First-principles data

Formula  Space group  Case  Method  Remark  Al 2p core-level shift relative to the perfect crystal [eV]
alpha-aluminum(III) oxide  R3̄c  Sn-on-Al substitution, charge -1, atom: Al with 6 O at 1.90 to 1.93 Å, 3.0 Å from the defect  PBEsol ΔSCF on r²SCAN geometries  such values missed their lab check, which had only other elements  -0.57